First-principles data

According to DFT-PBE, Nb_{Ti} in Hf₃N₄Ti (Pm3̄m, No. 221) (1 in 4) (remark: doubtful) has an electronic DOS in a window of about ±0.4 eV centered on the Fermi energy of 0.354 states/eV per atom.
According to DFT-r2SCAN, neutral Hᵢ in C₅Hf₈ (R3̄m, No. 166) (26-atom cell) (remark: doubtful: the average over energy may be far from the value at the Fermi level itself, and can even change the other way) has an electronic DOS in a window of about ±0.4 eV centered on the Fermi energy of 0.344 states/eV per atom.